Calculated properties

compound; space group; theory; result
SrGe2O3S2; P2_1/c, monoclinic; r2SCAN meta-GGA; distance to the next valence band 0.00 eV
Ta2MgSr3O9; P-3m1, trigonal; r2SCAN meta-GGA; "quadrupole coupling size (Ta) 237 MHz; highest NQR line (Ta) 50.9 MHz"
Pd4InAl3; R3; r2SCAN meta-GGA; "electrons per atom (filled shells, Pd 4d) 9.3; band centre from the Fermi level (filled shells, Pd 4d) -3.58 eV; electrons per atom (filled shells, In 5s) 1.0; band centre from the Fermi level (filled shells, In 5s) -6.50 eV; electrons per atom (filled shells, In 5p) 2.1; band centre from the Fermi level (filled shells, In 5p) -3.81 eV"
BiLi5S4; Immm, orthorhombic; r2SCAN meta-GGA; "mean Bader charge (Li) 0.89 e; mean Bader charge (Bi) 1.34 e; mean Bader charge (S) -1.45 e"
In2Zn2La3; C2/m, monoclinic; r2SCAN meta-GGA; "electrons per atom (filled shells, La 5d) 2.3; band centre from the Fermi level (filled shells, La 5d) -1.48 eV; electrons per atom (filled shells, La 4f) 0.1; band centre from the Fermi level (filled shells, La 4f) -1.03 eV; electrons per atom (filled shells, Zn 3d) 9.9; band centre from the Fermi level (filled shells, Zn 3d) -7.30 eV"
Ni3La2P4; P-4m2, tetragonal; r2SCAN meta-GGA; "shear modulus 77.5 GPa; Young's modulus 193 GPa; Poisson ratio 0.25; density 6.40 g/cm³; hydrostatic bulk modulus 126 GPa; universal anisotropy index 0.11"
C4H14CoN2O6P2; C2/c, monoclinic; r2SCAN+rVV10 shifted to the HSE06 gap; "refractive index at 589 nm (nearly perpendicular to the bc plane) 1.54; refractive index at 589 nm (along b) 1.55; refractive index at 589 nm (at 6° from c) 1.56"
La2Pt2In; P4/mbm; r2SCAN meta-GGA; resistivity times mean free path along worst axis 17.4 ×10⁻¹⁶ Ω m²
CdC10N2H8Br2; Cmmm, orthorhombic; r2SCAN+rVV10; "electron mass (along c) 1.6 m_e; electron mass (along b) 37 m_e; electron mass (along a) 47 m_e"
CrLiS2; P-3m1, trigonal; r2SCAN meta-GGA; "electron mass (in the ab plane) 1.1 m_e; electron mass (along c) 4.1 m_e"
ordered Ba0.75Sr0.25Zn2; P3m1, trigonal; r2SCAN meta-GGA; resistivity times mean free path along worst axis 24.8 ×10⁻¹⁶ Ω m²
Cr2P2O7; C2/m, monoclinic; HSE06 hybrid DFT; computed band gap 4.12 eV
W2InScO8; P-3m1, trigonal; r2SCAN+U; bulk modulus 38 GPa
PdSc3Se; Cmcm, orthorhombic; r2SCAN meta-GGA; "unscreened plasma energy of free electrons 2.52 eV; least unscreened plasma energy over polarisations 1.79 eV; lowest plasmon 12.19 eV; plasmonic quality −ε1/ε2 at 633 nm 0.13; sunlight absorbed by an opaque piece 51 %; daylight through a 10 nm film 47 %"
Ni3AsSe; Pmc2_1, orthorhombic; r2SCAN meta-GGA; "nearest neighbours (Ni–As) 2.27 Å; nearest neighbours (Ni–Se) 2.32 Å"
Sr3Ca12Zn; P4/mmm; r2SCAN meta-GGA; "electrons per atom (filled shells, Zn 3d) 10; band centre from the Fermi level (filled shells, Zn 3d) -6.77 eV"